We ran r2SCAN+rVV10 on K3TaO2F4 (Imm2) and found that its theoretical E_gap is 5.05 eV.
When Li4PtO4 (C2/m) is calculated with r2SCAN, the E_form is -1.63 eV atom⁻¹.